First-principles data

When the P_Si–Hᵢ center in α-quartz silicon dioxide (P3₂21, no. 154) (charge +1, spin 1/2, about C1 symmetry, nucleus: O with 2 Si at 1.62 Å, 3.22 Å from the atom with the most spin) is calculated with DFT-HSE06 (remark: this charge is never the stable one), the isotropic part of the ¹⁷O hyperfine tensor is -8.12 MHz, the A_dip(¹⁷O) (A∥ = A_iso + 2A_dip) is -1.84 MHz, the ¹⁷O quadrupolar coupling constant C_Q is -5.27 MHz, the EFG asymmetry (V_xx − V_yy)/V_zz is 0.31, the Voronoi spin population of the atom is 0.017 electrons and the s-orbital spin population in the atom's PAW sphere is 0.001 electrons.